Calculated properties

* the gas-phase reaction ZnCl(O2CH) → ZnHCl + CO2: PBE0-D3(BJ) (remark: not checked against measurements) one-step enthalpy of the transition state relative to the reactants at 298 K 138.5 kJ mol⁻¹, one-step activation entropy at 298 K and 1 bar 4 J/(mol K)